1. hydroxylated α-Al2O3(0001) slab carrying 15.3 bridging OH groups per square nanometer of surface, N atom (in C8H17Cu2N2; bonded to 2 C and Cu; one of 2 alike) of the adsorbed product of the step O-H* + [Cu(iPr-amd)]2 → O-Cu2(iPr-amd)* + HiPr-amd (iPr-amd = N,N'-diisopropylacetamidinato), coverage 0.73 per nm²: r2SCAN on r2SCAN+rVV10 geometries (remark: the product may have lower forms) ground-state partial charge on N from Bader analysis -1.27 e, N Bader charge (core-hole state, incl. hole charge) -1.20 e, adsorbate Bader electron gain in the core-hole state (overstates charge transfer) 0.15